r2SCAN+rVV10 with HSE06 band edges run on Sn3TeSe8 [R-3m], Tb replacing Te (TbTe), under the most favorable growth conditions for the defect (remark: further charges may be stable) finished: formation energy E_f of the defect with charge +1 for a Fermi level at the top of the valence band = 1.72 eV, formation energy E_f of the defect with charge -1 for a Fermi level at the top of the valence band = 1.36 eV
r2SCAN with HSE06 band edges run on ordered Mg0.75Hg0.25S [Pmn21], H interstitial (H_i), under the most favorable growth conditions for the defect finished: formation energy E_f of the defect with charge +1 for a Fermi level at the top of the valence band = -0.47 eV, formation energy E_f of the defect with charge -1 for a Fermi level at the top of the valence band = 4.67 eV
r2SCAN with HSE06 band edges run on Al2Ge2O7 [C2/c], H interstitial (H_i), under the most favorable growth conditions for the defect finished: formation energy E_f of the defect with charge +1 for a Fermi level at the top of the valence band = -2.24 eV, formation energy E_f of the defect with charge -1 for a Fermi level at the top of the valence band = 6.68 eV
r2SCAN+rVV10 with HSE06 band edges run on AlPS4 [P-42c], Cl replacing S (ClS), under the most favorable growth conditions for the defect finished: formation energy E_f of the defect with charge +1 for a Fermi level at the top of the valence band = 0.26 eV, formation energy E_f of the defect with charge 0 for a Fermi level at the top of the valence band = 1.35 eV, formation energy E_f of the defect with charge -1 for a Fermi level at the top of the valence band = 3.37 eV